DFT results

compound, space group, functional, result
InBr (indium(I) bromide), Cmcm, r²SCAN+rVV10, electron DOS mass 0.40 m0; electron effective mass in the lightest direction 0.15 m0; heaviest principal electron mass 0.39 m0; vertical energy gap from the conduction band edge to the next band up 1.48 eV; hole density-of-states effective mass 0.57 m0; smallest principal effective mass of holes 0.16 m0
Bi2Zn5S8, P-4m2, r²SCAN+rVV10, electron DOS mass 1.27 m0; electron effective mass in the lightest direction 0.24 m0; vertical energy gap from the conduction band edge to the next band up 0.28 eV; hole density-of-states effective mass 4.38 m0; smallest principal effective mass of holes 1.60 m0; VB1–VB2 splitting at the VBM 0.00 eV
CaAuAsO4, Cmcm, r²SCAN, electron DOS mass 0.55 m0; electron effective mass in the lightest direction 0.23 m0; heaviest principal electron mass 1.07 m0; vertical energy gap from the conduction band edge to the next band up 2.16 eV; hole density-of-states effective mass 2.79 m0; smallest principal effective mass of holes 0.65 m0
CaGeSe2, Pm, r²SCAN+rVV10, electron DOS mass 0.75 m0; electron effective mass in the lightest direction 0.21 m0; heaviest principal electron mass 1.20 m0; vertical energy gap from the conduction band edge to the next band up 0.63 eV; hole density-of-states effective mass 0.55 m0; smallest principal effective mass of holes 0.29 m0
Ba2TaN3, C2/c, r²SCAN, electron DOS mass 1.35 m0; electron effective mass in the lightest direction 0.70 m0; heaviest principal electron mass 1.18 m0; vertical energy gap from the conduction band edge to the next band up 0.43 eV; hole density-of-states effective mass 4.98 m0; smallest principal effective mass of holes 1.94 m0
SrMgSi, Pnma, r²SCAN, electron DOS mass 0.66 m0; electron effective mass in the lightest direction 0.14 m0; heaviest principal electron mass 1.04 m0; vertical energy gap from the conduction band edge to the next band up 0.40 eV; hole density-of-states effective mass 0.61 m0; smallest principal effective mass of holes 0.35 m0
Rb2Sn2O3, C2/c, r²SCAN+rVV10, electron DOS mass 0.47 m0; electron effective mass in the lightest direction 0.18 m0; heaviest principal electron mass 1.35 m0; vertical energy gap from the conduction band edge to the next band up 0.45 eV; hole density-of-states effective mass 0.27 m0; smallest principal effective mass of holes 0.22 m0
CuTe2I, P2_1/c, r²SCAN+rVV10, electron DOS mass 1.47 m0; electron effective mass in the lightest direction 0.72 m0; heaviest principal electron mass 3.53 m0; vertical energy gap from the conduction band edge to the next band up 0.55 eV; hole density-of-states effective mass 5.30 m0; smallest principal effective mass of holes 1.09 m0